DFT results

We ran r2SCAN+rVV10 on a film of TiO2(100) (P42/mnm) on RuSi(100) (P213) and found that its work of interfacial separation is 0.80 J/m2, its shortest distance across the interface is 1.73 angstrom and its potential step due to the interface dipole is 0.95 eV.

When a film of MoGe2(001) (Pnma) on Cu2CdGeS4(110) (Pmn21) is calculated with r2SCAN+rVV10, the shortest distance across the interface is 2.37 angstrom and the potential step due to the interface dipole is -0.63 eV.

When crystalline PtW on top of a-HfO2, with 2 interfacial O atoms per nm² is calculated with r2SCAN with HSE06 band edges (remark: a learned potential made the glass; doubtful), the ΦBp is 3.305 eV.

We ran r2SCAN+rVV10 with HSE06 band edges on PbS(100) (Fm-3m) covered by ZrO2(111) (Fm-3m) and found that its ΔEv (ZrO2 relative to PbS) is -2.92 eV.